Simulation summary

Q: What does r2SCAN+rVV10 with HSE06 band edges give for a V_N center in PNF2 (Cmc2_1)?
A: The ZPL (h⁺ capture at q = -1) is 3.88 eV, the lattice reorganization energy λ (h⁺ capture, initial q = -1) is 1.33 eV, the average phonon energy for hole capture in charge state -1 is 67 meV, the classical barrier for nonradiative hole capture in charge state -1 is 1.22 eV, the luminescence band maximum for radiative capture of a hole by the defect with charge -1 is 2.55 eV and the emission FWHM at room temperature for hole capture in charge state -1 is 0.76 eV.

Task: estimate the r2SCAN with HSE06 band edges result for an As_Si center in 10H-silicon carbide (P3m1) (site 1c at 2/3 1/3 0.7, in the growth that favours it most).
Answer: formation energy at the VBM for charge state +1 0.12 eV and formation energy at the VBM for charge state 0 2.95 eV

Q: What does HSE give for O_i diffusion in zinc blende aluminum arsenide (q=0) (remark: The program warned of excitonic_instability at the lowest form or on the highest hop, so an electronic state may not be the lowest)?
A: The migration energy barrier for 3D percolation is 1.60 eV.

Task: estimate the r²SCAN result for the (010) surface of Mn6N (C2/m) (ending in half a plane of Mn2N over 2 Mn).
Answer: WF 3.62 eV

Q: What does r2SCAN with HSE06 band edges give for Se on P's site in MnP4 (Cc) (site 4a at 0.2 0.25 0.44) (remark: further charges may be stable)?
A: The (+/0) level relative to the valence band maximum is 1.15 eV and the (+/0) level's depth below the conduction band minimum is 0.57 eV.

Q: What does r2SCAN+rVV10 with HSE06 band edges give for an Al_Cd center in CdAlSbS (R3m)?
A: The (+/0) level relative to the valence band maximum is 1.02 eV and the (+/0) level's depth below the conduction band minimum is 0.02 eV.

Task: estimate the r²SCAN result for a (001) slab of platinum boride (Pt4B3) (C2/c) (half a layer of B termination above Pt).
Answer: direction-averaged surface stress (tensile positive) -0.1 N/m

Task: estimate the r2SCAN+U result for the (101) surface of CaCr2O4 (Pnma) (ending in O over O and Cr).
Answer: γ_surf 2.01 J/m2

Task: estimate the r2SCAN+rVV10 with HSE06 band edges result for F on Se's site in Ag3SbSe2S2 (C2).
Answer: (+/−) level relative to the valence band maximum 0.74 eV and (+/−) level's depth below the conduction band minimum 0.34 eV

Q: What does r²SCAN give for a v_V^× center in V3GeC (Cmcm) (site 8f at 0 0.37 0.05, V-rich)?
A: The formation energy before relaxation is 3.17 eV and the Δμ_tot is 0.0 μB.

Task: estimate the r2SCAN with HSE06 band edges result for a Cl_S center in ordered AgTe0.5S1.5 (Cc) (site 4a at 0.26 0.46 0.68, in the growth that favours it most).
Answer: formation energy at the VBM for charge state +1 -0.34 eV, formation energy at the VBM for charge state 0 0.75 eV and formation energy at the VBM for charge state -1 1.99 eV

Task: estimate the r2SCAN with HSE06 band edges result for a V_S center in CuBSeS (Cc).
Answer: emission FWHM at room temperature for hole capture in charge state -1 0.27 eV

Task: estimate the r²SCAN result for the (0001) surface of PtGaO2 (R-3m) (ending in Pt over O).
Answer: WF 5.24 eV

Task: estimate the r2SCAN+rVV10 result for intermetallic SrCaNi3 (P3m1).
Answer: closest Ni–Ni contact distance 2.35 Å, nearest-neighbour Ca–Ni distance 2.61 Å and nearest-neighbour Sr–Ni distance 2.78 Å

Task: estimate the r2SCAN with HSE06 band edges result for a Sb_Ge center in post-titanite CaGe2O5 (site 4e at 0 0 0.25, in the growth that favours it most) (remark: further charges may be stable).
Answer: defect formation energy at mid-gap -0.08 eV

Q: What does r2SCAN with HSE06 band edges give for a F_Te center in Zn3TeS2 (Cc) (in the growth that favours it most)?
A: The defect formation energy at mid-gap is 1.07 eV.